First-principles data

ωB97M-V/SMD//B3LYP-D4 gives the reaction in water in which H2O2, acting with HCl, oxidizes the Ge–Si bond of Ge(OH)3-SiH3 (a molecular model of SiGe) (microsolvated by 3 additional waters, 1 M etchant with its components preassociated, oxidation via a stepwise route) (remark: this method missed its lab check) a Gibbs free energy change from the separated reactants to the product complex at 25 °C of -438.6 kJ/mol. r2SCAN+rVV10 gives the band of the Rh-C stretch of CH3 bonded to Al and Rh (one mode per cell) at the reacting site after the step AlMe3 → AlMe2* + Me* on pristine Rh(111) (1.0 nm² surface cell) (remark: such values missed their lab check in r2SCAN+rVV10; the product may have lower forms) a harmonic wavenumber of 428 1/cm and a vibrational wavenumber in the harmonic approximation with hydrogen exchanged for deuterium of 392 1/cm. CCSD(T)//ωB97X-D3(BJ) gives the gas-phase ligand exchange WOF4 + Ga(CH3)3 → WO(CH3)F3 + Ga(CH3)2F (remark: not checked against measurements) an enthalpy change from reactants to products at 298 K of 7.0 kJ/mol. G0W0@ωB97X-D3(BJ)//ωB97X-D3(BJ) predicts that gaseous RuH(iPr-amd)(CO)2 (name: dicarbonyl(N,N'-diisopropylacetamidinato)hydridoruthenium) (remark: not checked against measurements) has an electron binding energy of occupied level 1, numbered downward from the highest with degenerate levels taken together of 7.5 eV, an electron binding energy of occupied level 2, numbered downward from the highest with degenerate levels taken together of 8.6 eV, an electron binding energy of occupied level 3, numbered downward from the highest with degenerate levels taken together of 9.2 eV, an electron binding energy of occupied level 4, numbered downward from the highest with degenerate levels taken together of 10.1 eV, an electron binding energy of occupied level 5, numbered downward from the highest with degenerate levels taken together of 10.7 eV and an electron binding energy of occupied level 6, numbered downward from the highest with degenerate levels taken together of 11.5 eV. ωB97M-V//ωB97X-D3(BJ) gives the gas-phase dissociation Mg(OiPr)2⁻ → Mg(OiPr) + OiPr⁻ (remark: not checked against measurements) a dissociation energy at 0 K of 2.71 eV. DFT (r2SCAN) predicts that a Ga atom (bonded to 4 O; 3.08 Å from the defect) at interstitial H (charge -1; as H on metal; nearest metals Ga at 1.6 Å, Ga at 2.7 Å, Zn at 3.0 Å, Zn at 3.0 Å and Ga at 3.1 Å) in Ga-Zn-O in the amorphous phase (Ga:Zn at. ratio 2:1) (remark: not checked against measurements; a learned potential made the glass; usually not the lowest form at this charge; without the cell's charged background, about 0.2 eV higher per unit of positive charge; with the core hole its sign may differ) has a ΔE_B(Ga 1s, initial state) with respect to the pristine-film Ga average of -0.06 eV and a defect-induced initial-state shift in the Ga 1s binding energy of the same atom of -0.01 eV. PBEsol on HSE06 geometries gives the (Mg_Si + As_Si) complex in 4H-SiC (P63mc) (4H polytype, charge +1, spin 1, on the hexagonal site of Si and the quasi-cubic site of Si, about Cs symmetry, nucleus: Si with 4 C at 1.86 to 1.90 Å, 1.86 Å from the atom with the most spin) a spin-up minus spin-down electron count in the atom's Voronoi cell of 0.008 electrons. HSE06 on r2SCAN geometries gives an O atom (bonded to 3 In; to 4 In without the defect; 3.94 Å from the defect) at an O vacancy (charge 0; the missing O was bonded to 4 In; nearest metals In at 1.9 Å, In at 2.1 Å, In at 2.3 Å, In at 2.8 Å and In at 3.9 Å) in amorphous In2O3 (remark: such values missed their lab check; a learned potential made the glass; the structure isn't a minimum in HSE06; it may ionize in a larger cell) a ¹⁷O quadrupolar coupling constant C_Q of -4.69 MHz. DFT (r2SCAN) gives P-site-doped AlP (F-43m) with 7.6×10²⁰ Se atoms per cm³ (3.12% of that sublattice) (periodic neutral impurities, r2SCAN lattice of the undoped host, spin-orbit coupling neglected) (remark: not checked against measurements) a free electrons per dopant of 1. rev-vdW-DF2 gives the decomposition step of surface-bound cyclic CH2CH2CH2CH2CH to cyclic CH2CH2CH2CHCH plus adsorbed H on Cu(111) (remark: this method missed its lab check) a forward activation barrier from the adsorbed reactant of 0.55 eV. ωB97M-V//r2SCAN+rVV10 gives the reaction O-Co(C5H5)* + NH3 → O-Co(NH2)* + CpH (co-reactant's ligand exchange; following O-H* + CoCp2 → O-Co(C5H5)* + CpH; the grafted Co is bonded to one O and one OH of the surface) on hydroxylated α-cristobalite SiO2(101) with 4.9 single silanols per nm² (1.63 nm² supercell) (remark: r2SCAN+rVV10 missed its lab check on barriers; a spin crossing wasn't calculated; its electronic state is in doubt; the reference surface isn't in its lowest form) an E_TS relative to separated reactants of 0.77 eV. TASK gives the H interstitial near the interfaces of a HfO2/SiO2/Si(001) gate stack (d = 1.3 Å on the amorphous HfO2 side of interface 3 (second SiO2/HfO2 interface), 1-fold O-bonded in the +1 state, 2-fold Hf-bonded in the -1 state) (remark: one site in one model; shallow levels aren't counted; includes a wider rearrangement of the stack) a preferred charge state for a Fermi level at the Si valence-band edge of 1 e and a q(E_F = E_C), Si of -1 e.